Computed values

We ran DFT-r2SCAN on Co1 H6 La1 in R-3m, no. 166 and found that its electron band mass is 0.74 m_0.
When Cd2 Ge2 P3 Sb1 in C2, no. 5 is calculated with DFT-r2SCAN, the electron band mass is 0.07 m_0.
When At1 Na1 O3 in R3c, no. 161 is calculated with DFT-PBEsol, the electron band mass is 0.24 m_0.
When AlInSi2O7 in C2 is calculated with DFT-PBEsol, the electron band mass is 0.43 m_0.
We ran DFT-HSE06 on Na5H4F in C2/m and found that its electron band mass is 0.54 m_0.
We ran DFT-PBEsol on Be1 Mg2 Te6 Zn3 in P3m1, no. 156 and found that its electron band mass is 0.12 m_0.
We ran r2SCAN+D4 on Al1 Au1 S2 in P3m1, no. 156 (remark: doubtful) and found that its electron band mass is 0.20 m_0.
We ran DFT-PBEsol on As1 S2 Sc1 in P1, no. 1 and found that its electron band mass is 0.87 m_0.